Crystal  Symmetry  Case  Method  Remark  Result
tetragonal GaNO4  I-4  -  PBEsol  -  calculated band gap 4.24 eV
monoclinic ordered Sn0.5Ge0.5Bi2Te4  Cm  two-dimensional (2D) nanosheet, 2-layer  PBE+D3(BJ)  doubtful  work function 5.11 eV
monoclinic ordered In0.375Ga0.375Al0.25Sb  Cm  -  LDA  -  density 5.435 g/cm³; mean distance to the nearest neighbour 2.667 Å; lattice constant a 15.26 Å; lattice constant b 8.806 Å; lattice constant c 8.804 Å; β of the conventional cell 125.2 °
orthorhombic ordered Si0.5Ge0.5O2  Cmmm  (100) face, 6.1 Å thin film  PBE  -  ionization potential 8.18 eV